DFT results

Crystal  Symmetry  Functional  Remark  Highest Γ-point phonon frequency [cm-1]
ordered AlP₀.₅As₀.₅  No. 115  GGA-PBE  without LO-TO splitting  404